DFT results

hafnium carbide (Fm-3m, No. 225), vacancy-mediated chromium diffusion, replacing hafnium, with a hafnium-site vacancy as its partner
functional: optB86b-vdW on r²SCAN geometries
remark: not checked against measurements; a lower path may be missing; activation energies built on it missed their lab check
migration barrier in all three dimensions: 4.90 eV
highest transition-state energy among the impurity hops, referenced to the ground-state impurity–vacancy complex: 4.71 eV

tantalum nitride (P-6m2, No. 187), indium diffusing interstitially
functional: PBEsol on r²SCAN geometries
remark: not checked against measurements
in-plane migration barrier, (001) plane: 3.52 eV
upper limit on the migration energy for diffusion in all three dimensions: 3.88 eV
solution energy at the highest saddle point, relative to bulk In: 18.66 eV
ΔE (true interstitial − most stable form, on a host atom's site): 0.64 eV
migration barrier for purely interstitial diffusion, without occupying a host lattice site: 3.07 eV

tantalum hemicarbide (P-3m1, No. 164), germanium diffusing interstitially
functional: RPBE on r²SCAN geometries
remark: not checked against measurements
in-plane migration barrier, (001) plane: 3.24 eV
upper limit on the migration energy for diffusion in all three dimensions: 4.30 eV
solution energy at the highest saddle point, relative to bulk Ge: 8.04 eV
ΔE (true interstitial − most stable form, on a host atom's site): 0.20 eV
migration barrier for purely interstitial diffusion, without occupying a host lattice site: 3.04 eV

tungsten (Pm-3n, No. 223), vacancy-mediated tin diffusion, replacing tungsten, with a tungsten-site vacancy as its partner
functional: r²SCAN
remark: not checked against measurements
migration barrier in all three dimensions: 3.46 eV
highest transition-state energy among the impurity hops, referenced to the ground-state impurity–vacancy complex: 1.48 eV
solute–vacancy binding energy (positive = attractive): 0.88 eV

diffusion of the interstitial N along the Σ5 (310)[001] symmetric tilt grain boundary in fluorite NiSi2
functional: PBEsol
remark: not checked against measurements
migration energy along [001]: 1.40 eV
migration energy along [1-30]: 1.68 eV
lowest-direction migration energy relative to bulk: 1.05 eV
migration barrier in the easiest direction minus the bulk's, plus the segregation energy: -0.72 eV

Re (P63/mmc), Hf migration by the vacancy mechanism, on Re's site, paired with a vacancy of Re
functional: r²SCAN
remark: not checked against measurements
in-plane migration barrier, (001) plane: 1.68 eV
upper limit on the migration energy for diffusion in all three dimensions: 1.77 eV
highest transition-state energy among the impurity hops, referenced to the ground-state impurity–vacancy complex: 0.13 eV
solute–vacancy binding energy (positive = attractive): 0.54 eV

diffusion of the pair of substitutional In and a vacancy on Al sites along the Σ3 (112)[1-10] symmetric tilt grain boundary in L12 Al3Sc
functional: RPBE
remark: not checked against measurements
migration energy along [1-10]: 1.09 eV
migration energy along [11-1]: 1.12 eV
lowest-direction migration energy relative to bulk: 0.10 eV
migration barrier in the easiest direction minus the bulk's, plus the segregation energy: -0.26 eV

Ag (Fm-3m), Os migration by the vacancy mechanism, on Ag's site, paired with a vacancy of Ag
functional: optB86b-vdW on r²SCAN geometries
remark: not checked against measurements
migration barrier in all three dimensions: 1.58 eV
highest transition-state energy among the impurity hops, referenced to the ground-state impurity–vacancy complex: 1.58 eV
solute–vacancy binding energy (positive = attractive): 0.03 eV